Computed values

Formula; Space group; System; Method; Result
FeCo4Pd4Pt; Pmm2, No. 25; -; GGA-PBEsol; net magnetization 1.21 Bohr magnetons per atom
Ni6InSn; P-6m2; -; r²SCAN; "lattice parameter a 5.263 Å; c-axis length 4.189 Å"
Ta2VC2; -; (11-20) surface slab, ~9 Å thick, indexed on the ordered crystal's axes, outermost Ta replaced by Hf; SCAN+rVV10; density of states N(E) averaged over approximately E_F ± 0.2 eV 0.406 states/eV per atom
(110)-oriented Ga2V2O7 surface; C2/m, No. 12; t_film = 14.6 Å; HSE; calculated bandgap energy 0.91 eV